First-principles data

GGA-PBEsol run on NiSi2, open step along [11-2] on the (111) surface, fluorite structure, unreconstructed, terrace ending in a whole Si-Ni-Si layer, one layer high, from the vicinal (597) surface with terraces 13.3 Å wide, third lowest-energy edge termination in PBEsol at midway chemical potentials, whose least coordinated atom is Ni with 4 neighbours, with 1 fewer Si atom per period than the crystal and its terraces would have (remark: rough, as it depends on the slab's thickness; such dipoles came out smaller than the few measured ones) finished: step dipole moment per repeat unit (positive when it reduces the work function) = -0.036 D
LDA on rescaled PBEsol geometries run on cobalt (space group Fm-3m), close-packed B-type step (triangular microfacet) on the (111) surface, unreconstructed, one layer high, from the vicinal (221) surface with terraces 7.1 Å wide (remark: such dipoles came out smaller than the few measured ones) finished: step dipole moment per repeat unit (positive when it reduces the work function) = 0.194 D